Calculated properties

| formula | space group | system | theory | remark | top zone-centre optical mode [cm-1] | observed |
|---|---|---|---|---|---|---|
| NiCuAl3 | No. 156 | - | r2SCAN | without LO-TO splitting | 391 | - |
| alpha-Ti | No. 194 | -2.4% biaxial strain in the (0001) plane | r2SCAN | without LO-TO splitting | 179 | - |
| rutile RhO2 | - | - | PBE | without LO-TO splitting | 711 | - |
| YAg2Sn | Fm-3m | - | PET-OMAD-S (machine-learned potential) | without LO-TO splitting | 155 | - |
| zinc-blende AlP | - | - | PBEsol | without LO-TO splitting | 434 | zone-centre TO phonon = 54.6 meV (300 K) |
| hexagonal close-packed Mg | - | - | PBEsol | without LO-TO splitting | 251 | highest zone-centre phonon = 7.23 THz (hcp, 290 K, Γ3+ mode, from force-constant fit to measured phonon data) |
| GaAlBP3 | No. 156 | - | PET-OMat-S (machine-learned potential) | without LO-TO splitting | 701 | - |
| hcp Cd | - | +0.8% uniaxial strain along [0001] | PET-OMat-S (machine-learned potential) | without LO-TO splitting | 97 | - |